According to r2SCAN+rVV10, LiAlS3O6Cl4 [Pnma, No. 62] has a ⟨V_Bader⟩(Li) of 3.1 Å^3, a ⟨V_Bader⟩(Al) of 4.5 Å^3, a ⟨V_Bader⟩(S) of 15.1 Å^3, a ⟨V_Bader⟩(Cl) of 33.8 Å^3 and a ⟨V_Bader⟩(O) of 17.8 Å^3.
At the r²SCAN level, Sr3(PO4)2 [Cmce, No. 64] shows a ⟨V_Bader⟩(Sr) of 17.3 Å^3, a ⟨V_Bader⟩(P) of 2.8 Å^3 and a ⟨V_Bader⟩(O) of 16.9 Å^3.